- PtHBr (space group Ama2): r2SCAN shifted to the HSE06 gap + SOC calculated optical absorption onset relative to Eg 0.27 eV, direct absorption onset at α = 10 μm⁻¹ 2.68 eV, α_dir(589 nm) 0.00 per μm, theoretical maximum power conversion efficiency of a 0.5 μm thick solar cell from direct absorption 11.1 %
- CsBiHg2S4 (space group I222, no. 23): r2SCAN shifted to the HSE06 gap + SOC calculated optical absorption onset relative to Eg 0.08 eV, direct absorption onset at α = 10 μm⁻¹ 2.16 eV, α_dir(589 nm) 8.3 per μm, theoretical maximum power conversion efficiency of a 0.5 μm thick solar cell from direct absorption 24.6 %
- Au3(AsF6)2F6 (space group P21/c): r2SCAN+rVV10 shifted to the HSE06 gap calculated optical absorption onset relative to Eg 0.00 eV, direct absorption onset at α = 10 μm⁻¹ 2.73 eV, α_dir(589 nm) 0.00 per μm, theoretical maximum power conversion efficiency of a 0.5 μm thick solar cell from direct absorption 4.0 %
- Ti2Pd2AlSb (space group I-42d, no. 122): r2SCAN shifted to the HSE06 gap calculated optical absorption onset relative to Eg 0.21 eV, direct absorption onset at α = 10 μm⁻¹ 1.45 eV, α_dir(589 nm) 78 per μm, theoretical maximum power conversion efficiency of a 0.5 μm thick solar cell from direct absorption 23.8 %
- K3Y3TiS8 (space group R-3m, no. 166): r2SCAN+rVV10 shifted to the HSE06 gap calculated optical absorption onset relative to Eg 0.10 eV, direct absorption onset at α = 10 μm⁻¹ 2.70 eV, α_dir(589 nm) 0.00 per μm, theoretical maximum power conversion efficiency of a 0.5 μm thick solar cell from direct absorption 14.8 %
- CsLiCuBr4 (space group P-1, no. 2): r2SCAN+rVV10 shifted to the HSE06 gap calculated optical absorption onset relative to Eg 0.11 eV, direct absorption onset at α = 10 μm⁻¹ 2.26 eV, α_dir(589 nm) 0.00 per μm, theoretical maximum power conversion efficiency of a 0.5 μm thick solar cell from direct absorption 18.5 %
- AgScI4 (space group P2/m, no. 10): r2SCAN+rVV10 shifted to the HSE06 gap calculated optical absorption onset relative to Eg 0.75 eV, direct absorption onset at α = 10 μm⁻¹ 2.76 eV, α_dir(589 nm) 0.53 per μm, theoretical maximum power conversion efficiency of a 0.5 μm thick solar cell from direct absorption 12.4 %
- BaSr2Cr2O8 (space group C2, no. 5): r2SCAN+U shifted to the HSE06 gap calculated optical absorption onset relative to Eg 0.03 eV, direct absorption onset at α = 10 μm⁻¹ 2.43 eV, α_dir(589 nm) 0.00 per μm, theoretical maximum power conversion efficiency of a 0.5 μm thick solar cell from direct absorption 11.0 %